- Zr4RuRh3 [I4/mmm]: r2SCAN Zr 4d projected DOS at the Fermi level (states/eV per Zr atom) 0.76, Ru 4d projected DOS at the Fermi level (states/eV per Ru atom) 0.47, Rh 4d projected DOS at the Fermi level (states/eV per Rh atom) 0.69